With r²SCAN+rVV10, we obtain for a B atom (in BF2; bonded to 2 F, and to C of the surface) of reacted BF3 (split into CH3BF2 (with CH3 from the slab, with no bond to the surface) and F (on Si)) on Si(111) slab with every first-layer Si terminated by a single CH3 (coverage 0.87 per nm²) (remark: other products may be lower) a bond length B-F of 1.33 Å, a bond length B-C (to the surface) of 1.55 Å and a height above the adsorbate-free surface's top heavy atom of 2.3 Å.

Calculations on the product complex of the gas-phase ligand exchange Pt(MeCp)(CH3)3 + AlH3 → PtH(CH3)3 + AlH2(MeCp) (singlet) with ωB97X-D3(BJ) yield a C-Al Mayer bond order (additional bond between the two reactants) of 0.83 and a total Hirshfeld charge on the first reactant's atoms of -0.05 e.

With r2SCAN, we obtain for interstitial Cu (Cu_i) in tetragonal perovskite BTO (remark: the perfect host is probably unstable at 0 K) a distance from the Cu atom to its nearest neighbour, O (charge +3) of 1.83 Å, a distance from the Cu atom to its nearest neighbour, O (charge +2) of 1.92 Å and a distance from the Cu atom to its nearest neighbour, O (charge +1) of 1.91 Å.

Calculations on a Zn atom (bonded to 6 O; 2.73 Å from the defect) at interstitial H (charge +1; as a hydroxyl; nearest metals Zn at 2.4 Å, In at 2.4 Å, Zn at 2.5 Å, Zn at 2.7 Å and Zn at 2.7 Å) in amorphous 1:3:2 indium-gallium-zinc oxide with r2SCAN (remark: not checked against measurements; a learned potential made the glass; without the cell's charged background, about 0.2 eV higher per unit of positive charge; with the core hole its sign may differ) yield an initial-state Zn 1s binding-energy shift (relative to its element's mean in the defect-free film) of -0.16 eV and an initial-state Zn 1s binding-energy shift (relative to the same atom without the defect) of 0.31 eV.

Calculations on Si on the Al site (SiAl) in aluminum arsenide with r²SCAN with HSE06 band edges (remark: a further charge may be stable; this method missed its lab check) yield a highest stable charge of 1 e and a lowest stable charge of 0.00 e.

Calculations on an interstitial H atom near the interface of a Si4O5N2 layer on Si(001) (1.9 Å into the amorphous Si4O5N2 from interface 2, bonded to 1 N at charge +1, bonded to 1 Si at charge -1) with HSE06 (remark: one site in one model; its depth differs with its charge; this method missed its lab check) yield an effective correlation energy U (charge 0) of -0.71 eV.

With HSE06 on r²SCAN geometries, we obtain for a Zn atom (bonded to 4 O; 2.63 Å from the defect) at an O vacancy holding two H (charge 0; as two H on metals; the missing O was bonded to 3 In and 1 Zn; nearest metals In at 1.9 Å, In at 2.5 Å, In at 2.5 Å, Zn at 2.6 Å and In at 3.6 Å) in amorphous 5:1:3 indium-gallium-zinc oxide (remark: such values missed their lab check; a learned potential made the glass) a quadrupole coupling C_Q of ⁶⁷Zn of 30.6 MHz.

Calculations on wurtzite Al0.75Sc0.25N with La on 16.7% of the cation sites ((0001) film at 0% biaxial strain, one quasi-random Al28Sc12La8N48 cell, uniform polarization reversal through the layered hexagonal structure) with r2SCAN (remark: the same calculation in r2SCAN+rVV10 missed its lab check; real films switch at far lower fields) yield an intrinsic coercive field from the path's steepest slope (forward) of 27.4 MV/cm and an intrinsic coercive field from the path's steepest slope (backward) of 29.5 MV/cm.

Calculations on the dissociation of adsorbed Co(CO)2(NO) into adsorbed Co(CO)2 and NO on the Si-terminated CoSi2(111) surface with harmonic transition-state theory on rev-vdW-DF2 (remark: this method missed its lab check on barriers; only an estimate, as no saddle converged; a reactant or product has no intact minimum) yield a log10 of the backward rate constant in s⁻¹ (300 °C, per site at unit coverages) of 4.0.

With r²SCAN+rVV10 on rescaled rev-vdW-DF2 geometries, we obtain for F in place of one Al atom in the top plane of the Al(111) surface (F relaxes off the site) (remark: the same calculation in rev-vdW-DF2 missed its lab check on pure metals) a substitution energy (F taken from gaseous HF minus ½ H2, Al returned to solid Al) of -1.36 eV and a segregation energy (from the like site 4.7 Å deep, negative if this site is favored) of -1.64 eV.

With transition-state theory on r²SCAN+rVV10, we obtain for the reaction [C2H3O2]* + Mo(CO)6 → [C2H3O2]Mo(CO)5* + CO at a full inhibitor layer of acetic acid (bound by AcOH + OH* → C2H3O2* + H2O; 3.4 per nm²) on amorphous SiO2 with 4.1 OH per nm² (1.45 nm² cell, gas at 10 Pa) (remark: not checked against measurements; from a constrained structure, not a true saddle; one patch of a glass that a learned potential made; the slab has a lower form; with estimated vibrations) a log10 of the net rate per site in s⁻¹, ignoring competing reactions (150 °C) of -9.1, a log10 of the net rate per site in s⁻¹, ignoring competing reactions (250 °C) of -7.4 and a log10 of the net rate per site in s⁻¹, ignoring competing reactions (350 °C) of -6.2.

With HSE06, we obtain for a vacancy–N defect pair (VC–NC) in 4H-silicon carbide (4H polytype, charge 0, spin 1/2, on the hexagonal site of C and the quasi-cubic site of C, about Cs symmetry, nucleus: Si with 4 C at 1.88 to 1.91 Å, 3.11 Å from the atom with the most spin, mean of 2 alike) a net spin on the atom (in its Voronoi cell) of 0.006 electrons, a net s spin on the atom (in its PAW sphere) of 0.001 electrons, a net p spin on the atom (in its PAW sphere) of 0.002 electrons and a net d spin on the atom (in its PAW sphere) of 0.001 electrons.

With PBEsol on rescaled r²SCAN geometries, we obtain for one nitrogen atom introduced into the amorphous Ta2N structure (in one cell, at the highest saddle of the easiest endless path, with nearby atoms Ta 1.99, Ta 2.13, Ta 2.17 Å away, without zero-point energy) (remark: not checked against measurements; exchange with the host's own atoms wasn't searched, and may be easier; for H in metallic glasses such barriers are mostly above the measured ones; a learned potential made the glass) an activation energy of permeation (per atom, from N2 gas) of -0.13 eV and an activation energy of diffusion of 2.21 eV.

With HSE06, we obtain for an As dangling-bond defect (Ga2In back-bonded) in the near-interface region of the Al2O3/In0.5Ga0.5As(110) stack (0.6 Å into the In0.5Ga0.5As from interface 1, the upper (110) face of In0.5Ga0.5As against Al2O3) (remark: one site in one model; the defect moves or rebonds away from this site; a charge may be bound only by the small cell) a net spin moment (charge state 0) of 1 μB, a length of the As atom's shortest bond, to Al (charge state 0) of 2.446 Å, an intrinsic atomic orbital (IAO) charge of the As atom (charge state 0) of -0.26 e and a largest Hirshfeld spin of one atom, on As (charge state 0) of 0.69 μB.

With rev-vdW-DF2, we obtain for the reaction Ru(EtCp)(dmpd)* → Ru(CH3C(CH)CHC(CH2)CH3)(EtCp)* + H* on Ru(0001) precovered with 0.6 dmpd per nm² (1.59 nm² cell, dmpd: 2,4-dimethylpentadienyl) (remark: this method missed its lab check on clean surfaces' barriers; it binds differently on the clean surface) an energy of the transition state less that on the clean surface, both relative to the gas of 0.34 eV.

Calculations on an In atom (bonded to 5 O at 2.11 to 2.22 Å) in amorphous 2:1:1 indium-gallium-zinc oxide (defect-free, quenched sample 5) with r²SCAN with semicore states (remark: such values missed their lab check, which had only other elements; a learned potential made the glass) yield a quadrupole coupling C_Q of ¹¹⁵In of -184 MHz.